Relaxed structures from a DFT study of Ni on Al's site in InAl3As4 (P-43m)

They can include metastable forms and reference structures, such as a clean host or a free molecule. Learned potentials proposed many of the starting structures, and made any amorphous part.

A periodic cell (Al17As24In6Ni, charge -1, net moment 2 μB), relaxed in DD-RSH-CAM:
48
Lattice="-5.7807 -5.7807 5.7807 -5.7807 5.7807 5.7807 -5.7807 0 -11.5614" pbc="T T T"
Al -8.689 0.003 -8.633
As -10.067 -1.52 -7.271
As -7.356 1.504 -7.247
Al -8.638 -2.906 -5.796
In -5.811 0.013 -5.8
Al -8.706 2.874 -5.764
As -9.983 -4.286 -4.317
As -7.278 -1.504 -4.267
As -10.075 1.497 -4.256
As -13.073 -1.519 -4.246
Ni -11.563 -2.996 -2.901
Al -5.787 -2.893 -2.885
Al -8.683 -0.012 -2.865
Al -2.893 0.012 -2.889
Al -11.563 2.898 -2.89
As -7.293 -4.275 -1.498
As -10.058 -1.527 -1.535
As -4.28 -1.499 -1.503
As -13.05 1.498 -1.524
As -7.279 1.519 -1.518
As -10.049 4.293 -1.513
Al -8.684 -2.852 -0.015
In -17.314 0.01 0.012
In -11.532 -0.027 -0.034
In -5.791 0.008 0.003
Al -8.672 2.9 -0.008
As -10.051 -4.28 1.487
As -13.055 -1.52 1.489
As -7.29 -1.502 1.518
As -1.512 -1.485 1.513
As -10.065 1.515 1.497
As -4.274 1.505 1.503
As -7.286 4.287 1.503
Al -11.55 -2.89 2.871
Al -5.796 -2.889 2.912
Al -14.431 -0.001 2.855
Al -8.673 0.021 2.891
Al -5.783 2.888 2.884
As -7.296 -4.278 4.296
As -10.053 -1.504 4.264
As -7.282 1.515 4.286
As -4.285 4.271 4.266
Al -8.664 -2.853 5.8
In -11.553 0.007 5.775
In -5.811 -0.028 5.811
Al -8.673 2.901 5.792
As -10.069 1.52 7.299
Al -8.667 -0.008 8.649

A periodic cell (Al17As24In6Ni, charge -2, net moment 1 μB), relaxed in DD-RSH-CAM:
48
Lattice="-5.7807 -5.7807 5.7807 -5.7807 5.7807 5.7807 -5.7807 0 -11.5614" pbc="T T T"
As -7.276 -1.48 -10.044
Al -8.659 0.018 -8.607
As -10.046 -1.521 -7.257
As -7.288 1.541 -7.309
Al -8.666 -2.953 -5.754
In -5.841 0.026 -5.812
Al -8.674 2.829 -5.797
In -11.596 -0.048 -5.736
As -13.079 -1.545 -4.258
As -7.284 -1.507 -4.264
As -10.064 1.49 -4.259
As -10.053 -4.237 -4.24
Ni -11.563 -2.887 -2.886
Al -5.79 -2.883 -2.88
Al -2.89 0.019 -2.886
Al -11.56 2.881 -2.887
Al -8.692 -0.027 -2.84
As -7.295 -4.272 -1.5
As -10.038 -1.551 -1.518
As -4.276 -1.494 -1.494
As -13.054 1.491 -1.513
As -7.278 1.523 -1.51
As -10.059 4.295 -1.51
Al -8.675 -2.841 0.003
In -17.274 0.029 0.035
In -11.518 -0.049 -0.044
In -5.786 0.015 0.017
Al -8.68 2.907 -0.008
As -10.057 -4.28 1.493
As -13.071 -1.517 1.482
As -7.275 -1.498 1.541
As -10.073 1.519 1.5
As -4.262 1.509 1.508
As -7.282 4.289 1.504
Al -14.461 0.018 2.834
Al -11.565 -2.88 2.863
Al -5.776 -2.883 2.927
Al -8.668 0.036 2.894
Al -5.772 2.894 2.888
As -10.061 -1.497 4.248
As -7.285 -4.282 4.298
As -7.27 1.521 4.292
As -4.275 4.269 4.27
Al -8.663 -2.84 5.788
In -11.553 0.015 5.769
Al -8.659 2.909 5.802
As -10.062 1.52 7.299
Al -8.647 -0.027 8.631

A periodic cell (Al17As24In6Ni, charge -3), relaxed in DD-RSH-CAM:
48
Lattice="-5.7807 -5.7807 5.7807 -5.7807 5.7807 5.7807 -5.7807 0 -11.5614" pbc="T T T"
As -7.269 -1.482 -10.034
Al -8.631 0.018 -8.561
As -7.192 1.592 -7.39
As -10.042 -1.538 -7.234
In -5.883 0.022 -5.825
Al -8.627 2.776 -5.827
Al -8.699 -3.004 -5.713
In -11.615 -0.077 -5.704
As -7.305 -1.527 -4.252
As -10.051 1.473 -4.257
As -10.132 -4.191 -4.151
As -12.979 -1.62 -4.161
Ni -11.552 -2.902 -2.884
Al -5.805 -2.895 -2.872
Al -2.884 0.02 -2.879
Al -11.554 2.861 -2.879
Al -8.714 -0.054 -2.809
As -10.123 -1.623 -1.6
As -7.313 -4.288 -1.493
As -15.8 -1.529 -1.508
As -4.269 -1.506 -1.493
As -13.055 1.473 -1.501
As -7.275 1.521 -1.499
As -10.055 4.297 -1.505
In -11.486 -0.077 -0.06
Al -8.711 -2.819 -0.031
In -5.778 0.012 0.025
Al -8.684 2.902 0.001
In -17.221 0.022 0.061
As -10.053 -4.297 1.476
As -13.062 -1.537 1.471
As -7.277 -1.51 1.54
As -10.072 1.514 1.517
As -4.236 1.494 1.517
As -7.277 4.277 1.515
Al -14.476 0.016 2.8
Al -11.553 -2.892 2.859
Al -5.775 -2.893 2.944
Al -8.664 0.027 2.903
Al -5.744 2.887 2.896
As -7.275 -4.298 4.327
As -10.049 -1.514 4.265
As -7.256 1.515 4.287
Al -8.613 -2.821 5.835
In -11.547 0.012 5.775
Al -8.643 2.902 5.804
As -10.052 1.518 7.303
Al -8.61 -0.054 8.611

A periodic cell (Al17As24In6Ni, charge -3), relaxed in DD-RSH-CAM:
48
Lattice="-5.7807 -5.7807 5.7807 -5.7807 5.7807 5.7807 -5.7807 0 -11.5614" pbc="T T T"
As -7.27 -1.488 -10.025
Al -8.682 -0.003 -8.607
As -7.301 1.519 -7.322
As -10.036 4.257 -7.284
As -10.043 -1.542 -7.237
In -5.841 0.034 -5.81
Al -8.661 2.799 -5.791
Al -8.659 -2.981 -5.739
In -11.602 -0.06 -5.729
As -7.284 -1.512 -4.259
As -10.061 1.479 -4.253
As -10.054 -4.271 -4.246
As -13.052 -1.558 -4.219
Al -5.793 -2.893 -2.882
Al -2.884 -0.011 -2.878
Al -11.551 2.856 -2.876
Ni -11.514 -2.936 -2.847
Al -8.666 -0.005 -2.827
As -7.288 -4.284 -1.489
As -10.032 -1.525 -1.52
As -4.267 -1.519 -1.494
As -13.055 1.48 -1.509
As -7.258 1.528 -1.492
As -10.056 4.3 -1.514
Al -8.676 -2.836 -0.007
In -17.28 0.008 0.028
In -11.505 -0.032 -0.03
In -5.783 -0.026 0.016
Al -8.688 2.906 -0.01
As -10.041 -4.289 1.492
As -13.054 -1.532 1.476
As -10.053 1.513 1.52
As -4.265 1.493 1.503
As -7.285 4.265 1.517
As -7.271 -1.519 1.552
Al -14.438 0.012 2.833
Al -11.554 -2.89 2.86
Al -5.771 -2.889 2.941
Al -8.658 0.001 2.909
Al -5.756 2.892 2.899
As -7.291 -4.289 4.305
As -10.051 -1.519 4.257
As -7.267 1.511 4.294
Al -8.647 -2.832 5.815
In -11.55 -0.026 5.78
Al -8.645 2.911 5.811
As -10.066 1.514 7.293
Al -8.654 -0.029 8.625

A periodic cell (Al17As24In6Ni, charge +3), relaxed in DD-RSH-CAM:
48
Lattice="-5.7807 -5.7807 5.7807 -5.7807 5.7807 5.7807 -5.7807 0 -11.5614" pbc="T T T"
As -7.3 -1.498 -10.039
As -7.386 1.605 -7.401
As -10.081 -1.525 -7.242
In -5.734 0.098 -5.899
Al -8.616 -2.854 -5.776
Al -8.733 2.929 -5.786
In -11.602 -5.682 -5.673
In -11.583 -0.088 -5.693
As -7.226 -1.434 -4.342
As -10.077 1.498 -4.272
As -9.976 -4.151 -4.138
Ni -11.565 -2.828 -2.869
Al -8.608 0.018 -2.938
Al -2.89 -0.007 -2.894
Al -11.565 2.892 -2.89
As -9.914 -1.59 -1.585
As -7.234 -4.266 -1.533
As -4.265 -1.522 -1.534
As -13.057 1.501 -1.508
As -7.272 1.546 -1.518
As -10.042 4.275 -1.525
In -11.544 -0.086 -0.097
Al -8.59 -2.938 0.025
In -5.793 -0.044 -0.045
Al -8.668 2.888 0.007
As -10.036 -4.27 1.487
As -13.048 -1.517 1.459
As -7.263 -1.497 1.515
As -10.034 1.447 1.46
As -4.333 1.513 1.533
As -7.293 4.263 1.531
Al -11.54 2.886 2.81
Al -11.543 -2.896 2.856
Al -5.802 -2.9 2.92
Al -14.399 -0.047 2.901
Al -8.673 -0.038 2.89
Al -2.948 -0.049 2.879
Al -5.814 2.888 2.968
As -7.312 -4.268 4.295
As -10.078 -1.501 4.265
As -7.312 1.447 4.323
Al -8.75 -2.935 5.761
In -11.549 -0.04 5.816
Al -8.675 2.883 5.779
As -10.072 1.539 7.299
As -7.416 -1.594 7.37
Al -8.731 0.011 8.713
As -10.122 -1.437 10.118

A periodic cell (Al17As24In6Ni, charge +3), relaxed in DD-RSH-CAM:
48
Lattice="-5.7807 -5.7807 5.7807 -5.7807 5.7807 5.7807 -5.7807 0 -11.5614" pbc="T T T"
In -5.837 0.049 -11.491
As -7.376 1.556 -7.336
As -10.068 -1.527 -7.25
As -10.105 4.31 -7.228
In -5.713 0.048 -5.856
Al -8.625 -2.888 -5.789
Al -8.725 2.892 -5.769
In -11.567 -0.066 -5.735
As -7.244 -1.462 -4.338
As -10.08 1.487 -4.261
As -9.989 -4.2 -4.207
Ni -11.569 -2.765 -2.87
Al -8.597 0.015 -2.933
Al -2.887 -0.022 -2.896
Al -11.567 2.882 -2.889
As -7.255 -4.261 -1.533
As -9.873 -1.522 -1.488
As -4.258 -1.517 -1.515
As -13.058 1.487 -1.52
As -7.256 1.543 -1.522
As -10.037 4.269 -1.532
In -11.558 -0.06 -0.051
In -5.79 -0.031 -0.036
Al -8.661 2.885 -0.012
Al -8.571 -2.933 0.055
As -10.035 -4.266 1.498
As -13.064 -1.52 1.466
As -7.248 -1.484 1.537
As -1.523 -1.507 1.524
As -10.034 1.482 1.472
As -4.303 1.522 1.539
As -7.292 4.266 1.513
Al -11.55 -2.884 2.848
Al -11.544 2.895 2.839
Al -5.792 -2.895 2.927
Al -14.413 -0.037 2.887
Al -8.675 -0.023 2.891
Al -2.935 -0.047 2.888
Al -5.818 2.889 2.943
As -10.091 -1.49 4.246
As -7.309 -4.269 4.284
As -7.314 1.473 4.315
Al -8.765 -2.928 5.721
In -11.558 -0.026 5.795
Al -8.684 2.874 5.798
As -7.457 -1.538 7.28
As -10.088 1.53 7.306
Al -8.744 0 8.705

A periodic cell (Al17As24In6Ni, charge +1), relaxed in DD-RSH-CAM:
48
Lattice="-5.7807 -5.7807 5.7807 -5.7807 5.7807 5.7807 -5.7807 0 -11.5614" pbc="T T T"
As -7.328 -1.464 -9.997
As -7.432 1.609 -7.313
As -10.088 -1.513 -7.248
As -10.119 4.344 -7.196
In -5.725 0.104 -5.869
Al -8.605 -2.862 -5.822
In -11.634 -5.679 -5.678
In -11.612 -0.086 -5.688
Al -8.756 2.923 -5.718
As -7.246 -1.436 -4.345
As -10.105 1.494 -4.253
As -9.93 -4.173 -4.221
As -13.14 -1.584 -4.14
Ni -11.574 -3.004 -2.89
Al -8.653 0.014 -2.944
Al -2.898 0.006 -2.879
Al -11.571 2.919 -2.878
Al -14.491 0.015 -2.817
As -10.009 -1.594 -1.62
As -7.222 -4.267 -1.507
As -4.274 -1.508 -1.507
As -13.038 1.496 -1.506
As -7.302 1.509 -1.521
As -10.03 4.316 -1.542
In -11.528 -0.086 -0.078
Al -8.624 -2.902 -0.02
In -5.807 -0.004 -0.012
Al -8.678 2.905 -0.01
As -10.044 -4.234 1.495
As -13.052 -1.511 1.488
As -7.303 -1.491 1.506
As -10.058 1.482 1.456
As -4.36 1.514 1.528
As -7.301 4.278 1.525
Al -11.534 2.907 2.841
Al -11.564 -2.881 2.893
Al -5.798 -2.879 2.903
Al -14.371 0.02 2.888
Al -8.681 0.02 2.9
Al -2.987 0.023 2.912
Al -5.832 2.907 2.959
As -7.314 -4.227 4.308
As -10.058 -1.498 4.29
As -7.303 1.48 4.347
Al -8.738 -2.899 5.823
In -11.548 -0.002 5.807
Al -8.68 2.906 5.813
As -10.059 1.513 7.322

A periodic cell (Al17As24In6Ni, charge +1), relaxed in DD-RSH-CAM:
48
Lattice="-5.7807 -5.7807 5.7807 -5.7807 5.7807 5.7807 -5.7807 0 -11.5614" pbc="T T T"
As -7.313 -1.467 -10.016
As -7.446 1.539 -7.242
As -10.103 4.316 -7.236
Al -8.608 -2.85 -5.825
In -5.739 0.07 -5.822
In -11.579 -0.048 -5.713
Al -8.752 2.935 -5.714
As -9.921 -4.239 -4.294
As -7.259 -1.461 -4.308
As -10.1 1.508 -4.245
Ni -11.572 -3.022 -2.885
Al -8.651 0.023 -2.915
Al -2.898 0.01 -2.88
Al -11.571 2.922 -2.879
Al -14.491 0.025 -2.847
As -9.991 -1.538 -1.55
As -7.249 -4.259 -1.506
As -4.278 -1.5 -1.506
As -13.044 1.51 -1.515
As -7.291 1.518 -1.515
As -10.044 4.312 -1.527
In -11.559 -0.046 -0.053
Al -8.628 -2.89 -0.002
In -5.799 0.006 -0.005
Al -8.67 2.91 -0.011
As -10.036 -4.245 1.503
As -13.046 -1.509 1.501
As -7.29 -1.487 1.517
As -10.046 1.489 1.471
As -4.335 1.522 1.527
As -7.299 4.285 1.522
Al -11.552 -2.892 2.895
Al -5.81 -2.889 2.902
Al -14.386 0.009 2.897
Al -8.682 0 2.901
Al -2.974 0.01 2.899
Al -11.544 2.9 2.861
Al -5.825 2.9 2.939
As -7.323 -4.239 4.3
As -10.07 -1.494 4.282
As -4.312 -1.512 4.3
As -7.316 1.486 4.334
In -5.836 -5.711 5.836
Al -8.732 -2.888 5.806
In -11.557 0.008 5.799
Al -8.691 2.911 5.813
As -10.07 1.52 7.316
As -7.37 -1.536 7.356

A periodic cell (Al17As24In6Ni, charge +1, net moment 4 μB), relaxed in DD-RSH-CAM with forces of up to 0.11 eV/Å left:
48
Lattice="-5.7807 -5.7807 5.7807 -5.7807 5.7807 5.7807 -5.7807 0 -11.5614" pbc="T T T"
As -7.28 -1.489 -10.055
As -10.066 -1.534 -7.272
As -7.386 1.465 -7.248
In -11.534 -5.765 -5.756
Al -8.654 -2.921 -5.784
In -11.541 -0.035 -5.753
In -5.712 0.013 -5.798
Al -8.707 2.897 -5.758
As -7.291 -1.477 -4.304
As -10.074 1.502 -4.253
As -10.024 -4.237 -4.24
Ni -11.567 -2.892 -2.87
Al -5.768 -2.872 -2.906
Al -8.658 0.005 -2.877
Al -2.877 -0.007 -2.887
Al -11.578 2.89 -2.885
Al -5.782 2.882 -2.91
As -7.283 -4.256 -1.527
As -10.013 -1.505 -1.512
As -4.264 -1.503 -1.509
As -13.059 1.498 -1.512
As -7.272 1.523 -1.505
As -10.039 4.272 -1.529
Al -8.65 -2.868 -0.009
In -11.528 -0.021 -0.029
In -5.783 -0.013 -0.011
Al -8.669 2.891 -0.002
As -10.026 -4.258 1.503
As -13.045 -1.514 1.479
As -7.28 -1.491 1.516
As -10.057 1.516 1.502
As -4.29 1.501 1.508
As -7.28 4.272 1.508
Al -5.808 -2.89 2.9
Al -14.431 -0.023 2.853
Al -8.683 -0.005 2.888
Al -2.926 -0.035 2.879
Al -5.789 2.875 2.904
As -7.287 -4.274 4.293
As -10.071 -1.505 4.257
As -7.301 1.489 4.297
As -4.293 4.275 4.28
Al -8.708 -2.901 5.763
In -11.56 -0.007 5.773
Al -8.668 2.896 5.795
As -7.377 -1.493 7.273
As -10.077 1.53 7.293
Al -8.706 0.009 8.682

A periodic cell (Al17As24In6Ni, charge +1), relaxed in DD-RSH-CAM:
48
Lattice="-5.7807 -5.7807 5.7807 -5.7807 5.7807 5.7807 -5.7807 0 -11.5614" pbc="T T T"
As -7.296 -1.487 -10.04
As -7.458 1.489 -7.233
Al -8.623 -2.875 -5.822
In -5.733 0.039 -5.822
In -11.559 -0.052 -5.744
Al -8.747 2.92 -5.73
As -9.955 -4.222 -4.27
As -7.267 -1.479 -4.316
As -10.092 1.494 -4.253
As -13.115 -1.54 -4.22
Al -8.624 0.034 -2.93
Al -2.897 -0.008 -2.895
Al -11.568 2.907 -2.887
Ni -11.571 -2.993 -2.828
As -7.252 -4.278 -1.515
As -9.957 -1.512 -1.547
As -4.275 -1.518 -1.516
As -13.048 1.499 -1.524
As -7.277 1.523 -1.516
As -10.038 4.293 -1.536
In -11.571 -0.047 -0.052
Al -8.618 -2.905 -0.007
In -5.787 -0.003 -0.015
Al -8.668 2.901 -0.015
As -10.037 -4.252 1.49
As -13.051 -1.519 1.494
As -7.274 -1.502 1.506
As -10.046 1.482 1.475
As -4.316 1.507 1.508
As -7.287 4.271 1.511
Al -11.542 -2.888 2.89
Al -5.797 -2.912 2.889
Al -14.403 0.008 2.881
Al -8.67 -0.016 2.887
Al -2.959 -0.017 2.872
Al -11.554 2.893 2.861
Al -5.801 2.89 2.921
As -7.316 -4.262 4.281
As -10.05 -1.504 4.28
As -4.299 -1.528 4.278
As -7.299 1.474 4.305
In -5.82 -5.72 5.82
Al -8.701 -2.9 5.796
In -11.553 -0.004 5.783
Al -8.673 2.894 5.79
As -10.058 1.508 7.289
Al -8.697 0.013 8.686
As -10.087 -1.47 10.087

A periodic cell (Al17As24In6Ni, net moment 1 μB), relaxed in DD-RSH-CAM with forces of up to 0.19 eV/Å left:
48
Lattice="-5.7807 -5.7807 5.7807 -5.7807 5.7807 5.7807 -5.7807 0 -11.5614" pbc="T T T"
As -7.28 -1.472 -10.046
As -10.054 -1.519 -7.269
As -7.42 1.513 -7.242
In -11.542 -5.75 -5.77
Al -8.62 -2.907 -5.819
In -5.74 0.043 -5.804
In -11.553 -0.05 -5.731
Al -8.729 2.914 -5.726
As -9.966 -4.277 -4.337
As -7.29 -1.474 -4.294
As -10.075 1.491 -4.238
Ni -11.532 -3.017 -2.889
Al -5.774 -2.871 -2.897
Al -14.462 -0.002 -2.864
Al -8.678 -0.007 -2.853
Al -2.884 0.003 -2.887
Al -11.563 2.907 -2.887
Al -5.778 2.886 -2.899
As -7.276 -4.254 -1.5
As -10.049 -1.529 -1.516
As -4.268 -1.503 -1.499
As -13.025 1.492 -1.521
As -7.284 1.523 -1.504
As -10.04 4.308 -1.536
Al -8.657 -2.841 -0.005
In -11.513 -0.021 -0.019
In -5.796 -0.006 -0.008
Al -8.678 2.911 -0.005
As -10.028 -4.254 1.504
As -13.041 -1.506 1.499
As -7.277 -1.498 1.527
As -10.054 1.522 1.508
As -4.305 1.506 1.496
As -7.281 4.276 1.51
Al -5.784 -2.889 2.905
Al -14.413 0.026 2.856
Al -8.673 0.013 2.897
Al -2.937 0.002 2.882
Al -5.79 2.882 2.904
As -7.29 -4.268 4.286
As -10.06 -1.503 4.271
As -7.285 1.491 4.315
As -4.297 4.272 4.287
Al -8.695 -2.891 5.779
In -11.556 0.013 5.782
Al -8.664 2.906 5.805
As -7.342 -1.542 7.323
As -10.052 1.513 7.303

A periodic cell (Al17As24In6Ni, net moment 3 μB), relaxed in HSE06 with forces of up to 0.13 eV/Å left:
48
Lattice="-5.7807 -5.7807 5.7807 -5.7807 5.7807 5.7807 -5.7807 0 -11.5614" pbc="T T T"
As -7.286 -1.49 -10.052
As -10.056 -1.507 -7.272
As -7.289 1.547 -7.318
As -10.075 4.294 -7.263
Al -8.672 -2.905 -5.769
In -11.561 -0.032 -5.753
In -5.76 0.026 -5.816
Al -8.683 2.895 -5.779
In -11.554 -5.741 -5.739
As -7.275 -1.485 -4.306
As -10.062 1.49 -4.272
As -10.087 -4.208 -4.21
As -13.067 -1.545 -4.221
Ni -11.578 -2.894 -2.885
Al -14.459 0.001 -2.873
Al -8.669 -0.014 -2.893
Al -2.89 0.004 -2.888
Al -11.564 2.892 -2.89
Al -5.784 2.888 -2.899
As -10.083 -1.569 -1.576
As -7.267 -4.282 -1.506
As -4.273 -1.514 -1.511
As -13.057 1.498 -1.498
As -7.285 1.499 -1.508
As -10.044 4.284 -1.518
Al -8.667 -2.885 -0.027
In -11.543 -0.04 -0.041
In -5.782 -0.008 -0.009
Al -8.671 2.889 -0.003
As -10.047 -4.267 1.49
As -13.063 -1.498 1.493
As -7.284 -1.507 1.496
As -10.06 1.487 1.486
As -4.298 1.503 1.507
As -7.287 4.274 1.509
Al -5.787 -2.892 2.896
Al -14.449 0.023 2.874
Al -8.674 -0.007 2.885
Al -2.9 0.01 2.891
Al -11.561 2.891 2.87
Al -5.792 2.889 2.912
As -7.288 -4.275 4.291
As -10.058 -1.509 4.278
As -7.293 1.482 4.296
Al -8.68 -2.894 5.795
In -11.555 -0.006 5.785
Al -8.669 2.893 5.79
As -10.059 1.503 7.289

A periodic cell (Al17As24In6Ni, charge -1, net moment 2 μB), relaxed in HSE06:
48
Lattice="-5.7807 -5.7807 5.7807 -5.7807 5.7807 5.7807 -5.7807 0 -11.5614" pbc="T T T"
As -7.286 -1.493 -10.05
Al -8.659 0.02 -8.639
As -7.252 1.562 -7.354
As -10.04 -1.511 -7.26
In -5.814 0.034 -5.832
Al -8.67 2.848 -5.81
In -11.527 -5.747 -5.734
Al -8.676 -2.932 -5.747
In -11.591 -0.047 -5.746
As -7.271 -1.494 -4.289
As -10.064 1.481 -4.274
As -10.1 -4.215 -4.205
Al -5.784 -2.889 -2.899
Ni -11.564 -2.759 -2.882
Al -8.667 -0.016 -2.869
Al -2.892 0.007 -2.89
Al -11.564 2.88 -2.889
As -7.281 -4.281 -1.503
As -9.995 -1.548 -1.491
As -4.273 -1.508 -1.505
As -13.065 1.482 -1.505
As -7.274 1.512 -1.508
As -10.056 4.286 -1.513
Al -8.642 -2.883 0.025
In -11.53 -0.044 -0.038
In -5.783 -0.003 0.001
Al -8.678 2.895 -0.011
As -10.063 -4.285 1.493
As -13.083 -1.506 1.477
As -7.266 -1.499 1.533
As -10.063 1.503 1.492
As -4.283 1.5 1.505
As -7.29 4.276 1.504
Al -11.575 -2.883 2.859
Al -5.771 -2.886 2.92
Al -14.468 0.023 2.857
Al -8.671 0.015 2.891
Al -5.782 2.892 2.899
As -10.074 -1.502 4.247
As -7.283 -4.286 4.289
As -7.28 1.502 4.292
As -4.291 4.282 4.289
Al -8.7 -2.884 5.76
In -11.557 -0.004 5.775
Al -8.666 2.895 5.793
As -7.343 -1.55 7.274
As -10.069 1.51 7.289
Al -8.676 -0.019 8.65

A periodic cell (Al17As24In6Ni, net moment 3 μB), relaxed in DD-RSH-CAM with forces of up to 0.16 eV/Å left:
48
Lattice="-5.7807 -5.7807 5.7807 -5.7807 5.7807 5.7807 -5.7807 0 -11.5614" pbc="T T T"
As -7.296 -1.499 -10.033
Al -8.688 0.011 -8.645
As -10.062 -1.505 -7.27
As -7.325 1.512 -7.282
Al -8.655 -2.901 -5.793
In -5.808 0.013 -5.81
Al -8.695 2.863 -5.787
As -9.996 -4.278 -4.268
As -7.282 -1.51 -4.288
As -10.071 1.491 -4.284
Ni -11.571 -2.875 -2.871
Al -5.789 -2.892 -2.897
Al -8.638 0.026 -2.919
Al -2.901 -0.006 -2.892
Al -11.546 2.89 -2.897
As -7.278 -4.289 -1.512
As -9.95 -1.469 -1.465
As -4.28 -1.514 -1.509
As -13.061 1.507 -1.531
As -7.271 1.526 -1.514
As -10.053 4.277 -1.507
Al -8.63 -2.917 0.023
In -11.603 -0.026 -0.022
In -5.783 0.001 -0.001
In -0.033 0.016 0.02
Al -8.677 2.892 -0.009
As -10.055 -4.285 1.492
As -13.072 -1.539 1.497
As -7.273 -1.509 1.525
As -10.065 1.492 1.488
As -4.289 1.507 1.505
As -7.292 4.274 1.504
Al -11.535 -2.886 2.88
Al -5.772 -2.895 2.913
Al -14.433 -0.023 2.884
Al -8.671 0.002 2.887
Al -5.792 2.894 2.898
As -7.303 -4.271 4.277
As -10.045 -1.505 4.269
As -7.298 1.513 4.277
Al -8.679 -2.876 5.792
In -11.553 -0.011 5.778
In -5.827 -0.025 5.795
Al -8.677 2.894 5.789
As -7.327 -1.508 7.301
As -10.073 1.513 7.287
Al -8.683 0.006 8.648
As -10.067 -1.485 10.063
